Computed values

compound	case	method	remark	r(Nb-Br) at the TS, bond formed [Å]	Nb–Br separation at the saddle point (shortest of 3 bonds broken in the reaction) [Å]	length of the longest of 3 scissile Nb-Br bonds in the transition-state geometry [Å]	minimum possible magnitude of the TS imaginary frequency [cm⁻¹]
Nb(110) with 3.3 Br per nm² on its terrace	etch step *NbBr3 + *Br → NbBr4(g) (the Nb is an adatom, and takes Br from the terrace), 1.23 nm² cell	r2SCAN+rVV10	other bonds change too	3.19	2.69	3.02	51